monoclinic Ga2O3, gallium vacancy complexed with fluorine replacing oxygen, charge -1, spin 1/2, on the Ga site with 4 O at a mean 1.84 Å and the O site with 3 Ga at a mean 1.91 Å, about Cs symmetry, nucleus: Ga with 6 O at 1.91 to 2.09 Å, 1.97 Å from the atom with the most spin, mean of 2 alike / HSE06 (remark: the isotropic part lacks core polarization) / ⁶⁹Ga isotropic hyperfine coupling -85.7 MHz / ⁶⁹Ga anisotropic hyperfine parameter b (A∥ = a + 2b) -0.70 MHz
GaN, antimony replacing gallium, charge +1, spin 1/2, about C3v symmetry, nucleus: Ga with 4 N at 1.93 to 1.96 Å, 1.96 Å from the atom with the most spin, mean of 3 alike / HSE06 (remark: the isotropic part lacks core polarization) / ⁶⁹Ga isotropic hyperfine coupling -14.3 MHz / ⁶⁹Ga anisotropic hyperfine parameter b (A∥ = a + 2b) 1.22 MHz
InGaZnO4 (space group P2/m), mercury replacing gallium, Ga and Zn ordered in rows, charge 0, spin 1/2, about Cs symmetry, nucleus: Ga with 5 O at 1.90 to 2.02 Å, 1.93 Å from the atom with the most spin / r2SCAN on HSE06 geometries (remark: the isotropic part lacks core polarization; in a test radical the isotropic part was over 25% off the all-electron value) / ⁶⁹Ga isotropic hyperfine coupling -40.3 MHz / ⁶⁹Ga anisotropic hyperfine parameter b (A∥ = a + 2b) -0.50 MHz